Simulation summary

With r2SCAN+rVV10, we obtain for trigonal sodium lithium nitride (NaLi3N) (P3m1, no. 156) a formation energy per atom of -0.31 eV/atom.

With r2SCAN+rVV10, we obtain for monoclinic indium tin bromide (InSn2Br5) (P2_1/c, no. 14) a formation energy per atom of -0.81 eV/atom.

With r2SCAN+rVV10, we obtain for Na2IrC (P-3m1) a formation energy per atom of 0.29 eV/atom.

With DFT (r2SCAN), we obtain for zincblende BeSe a formation energy per atom of -0.94 eV/atom.

With DFT (r2SCAN), we obtain for orthorhombic barium tin hydride (Ba3SnH2) (Cmcm, no. 63) a formation energy per atom of -0.67 eV/atom.

With DFT (r2SCAN), we obtain for trigonal BiGeAsO6 (P312, no. 149) a formation energy per atom of -1.55 eV/atom.

With DFT (r2SCAN), we obtain for tetragonal zirconium cobalt hydride (Zr2CoH5) (P4/ncc, no. 130) a formation energy per atom of -0.47 eV/atom.

With r2SCAN+rVV10, we obtain for monoclinic LiCu2(BF4)F4 (P2_1/c, no. 14) a formation energy per atom of -2.47 eV/atom.

With DFT (r2SCAN), we obtain for cubic Li-Zr-Ni compound LiZrNi2 (Fm-3m, no. 225) a formation energy per atom of -0.16 eV/atom.

With DFT (PBEsol), we obtain for Ni3Be2Si2 (R-3m) a formation energy per atom of -0.52 eV/atom.

Calculations on cubic magnesium nickel zinc germanide (MgNiZnGe) (F-43m, no. 216) with DFT (r2SCAN) yield a formation energy per atom of -0.02 eV/atom.

With DFT (PBEsol), we obtain for hexagonal scandium gold germanide (ScAuGe) (P6_3mc, no. 186) a formation energy per atom of -0.80 eV/atom.

With r2SCAN+rVV10, we obtain for monoclinic CaSn3GeTe5 (Cm, no. 8) a formation energy per atom of -0.53 eV/atom.

With DFT (r2SCAN), we obtain for hexagonal Zr-Ir-Bi compound Zr6IrBi2 (P-62m, no. 189) a formation energy per atom of -0.58 eV/atom.

Calculations on orthorhombic lithium lead lanthanum selenide (LiPbLaSe3) (Imm2, no. 44) with r2SCAN+rVV10 yield a formation energy per atom of -1.52 eV/atom.

Calculations on RbHI2 (I4/mcm) with r2SCAN+rVV10 yield a formation energy per atom of -0.87 eV/atom.